DFT results

Calculations on the Pt_{Si}–Na_{i} pair in Si (overall spin moment 1 μB when the defect charge is 0, 0 μB when it is -1) with DD-r2SCAN (remark: the spin is unsure; such values missed their lab check) yield a Franck–Condon energy EFC in final charge state 0, from the ground-state geometry of initial charge state -1 of 0.14 eV, a dimensionless Huang–Rhys coupling constant S for the defect relaxing in charge state 0 from its charge -1 geometry of 7.1, an effective phonon energy at charge 0, 0/-1 configuration coordinate of 19 meV, a Franck–Condon energy EFC in final charge state -1, from the ground-state geometry of initial charge state 0 of 0.12 eV, a dimensionless Huang–Rhys coupling constant S for the defect relaxing in charge state -1 from its charge 0 geometry of 6.7 and an effective phonon energy at charge -1, 0/-1 configuration coordinate of 18 meV.

Calculations on N_{i} in monoclinic HfO2 (#14) (overall spin moment 1 μB when the defect charge is +2, 0 μB when it is +1) with r2SCAN (remark: from an extrapolated curve; such values missed their lab check) yield a Franck–Condon energy EFC in final charge state +2, from the ground-state geometry of initial charge state +1 of 1.67 eV and a dimensionless Huang–Rhys coupling constant S for the defect relaxing in charge state +2 from its charge +1 geometry of 51.